First-principles data

At the r2SCAN+rVV10 level, C22H18N4O2 (P-1) shows an electrons per atom (filled shells, N 2p) of 3.3 and a band centre from the valence band top (filled shells, N 2p) of -4.41 eV.
At the DFT (r2SCAN) level, La2IrSn4 (Amm2, orthorhombic) shows an electrons per atom (filled shells, La 5d) of 2.2, a band centre from the Fermi level (filled shells, La 5d) of -2.11 eV, an electrons per atom (filled shells, La 4f) of 0.2, a band centre from the Fermi level (filled shells, La 4f) of -1.38 eV, an electrons per atom (filled shells, Ir 5d) of 8.2 and a band centre from the Fermi level (filled shells, Ir 5d) of -2.70 eV.
At the DFT (r2SCAN) level, Ta4Mo3Fe (Pmmm, orthorhombic) shows an elastic constant (C44) of 131 GPa, an elastic constant (C55) of 74.4 GPa and an elastic constant (C66) of 79.8 GPa.
According to r2SCAN+U, Er2CuGe4O12 (P-1, triclinic) has an energy of formation of -2.40 eV per atom.
According to r2SCAN+rVV10, Ca2SnP (Cmcm) has a colour CIELAB (L*) of 72, a colour CIELAB (a*) of -3, a colour CIELAB (b*) of -2 and a colour CIELAB (C*) of 4.
At the r2SCAN+rVV10 level, Rb3Sc3US8 (R-3m, rhombohedral) shows a mean Bader basin volume (Rb) of 27.2 Å³, a mean Bader basin volume (Sc) of 10.3 Å³, a mean Bader basin volume (U) of 19.2 Å³ and a mean Bader basin volume (S) of 31.4 Å³.
According to DFT (r2SCAN), Ba6Nb2O11 (P1, triclinic) has a mean electron mass of 2.30 electron masses.
According to DFT (r2SCAN), ThIrBC (P4/nmm, tetragonal) has an interband ε2 (3 eV) of 12 and an interband ε2 (5 eV) of 7.1.